First-principles data

Calculations on a full inhibitor layer of aniline (bound by aniline → C6H6N* + ½ H2) on clean (100) surface of copper (lateral cell area 1.01 nm², 3.9 molecules per square nanometre) with r²SCAN+rVV10 yield a mean d(N-Cu) of the bonds to the surface of 2.01 Å, a mean d(C-Cu) of the bonds to the surface of 2.32 Å, a mean Bader charge of the largest adsorbed fragment of a molecule of -0.52 e and a change in the cell's dipole moment from the uninhibited surface (positive if its positive end points outward) of 0.44 e Å.